Simulation summary

Crystal, System, Theory, Remark, Shortest bond from adsorbate Co to surface Co [Å], Smallest bond length between C of the adsorbate and Co of the surface [Å], Smallest bond length between Cl of the adsorbate and Co of the surface [Å], Internal Co-C bond length of the adsorbate [Å], max. C-C bond length (adsorbate) [Å], d_max(C-N) within the adsorbate [Å]
Co(tmeda)(C2H4)Cl adsorbed on Co(0001), tmeda: tetramethylethylenediamine, rev-vdW-DF2, "a bond is so stretched that an adsorbate may be little more than its pieces; some starts fell apart, so it may be short-lived", 2.25, 2.07, 2.35, 2.07, 1.53, 1.49